Computed values

orthorhombic Hf2VCN2 (#44), -4.5% biaxial strain in the (010) plane; DFT-r2SCAN (remark: not the ground state; doubtful); density of states within about 0.2 eV of the Fermi energy: 0.454 states/eV per atom; strain energy: 99.46 meV atom⁻¹; ⟨σ_∥⟩ (tension positive): -36.62 GPa
Cu7GeSi (P3m1); DFT-PBEsol; density of states within about 0.2 eV of the Fermi energy: 0.250 states/eV per atom
tetragonal Zr2CN (#123), +3% biaxial strain in the (100) plane; DFT (LDA); density of states within about 0.2 eV of the Fermi energy: 0.264 states/eV per atom; ⟨v_F⟩: 7.734 10⁵ m/s; strain energy: 35.84 meV atom⁻¹; ⟨σ_∥⟩ (tension positive): 15.36 GPa
trigonal InTlBi2 (#156); WC (remark: doubtful); density of states within about 0.2 eV of the Fermi energy: 0.105 states/eV per atom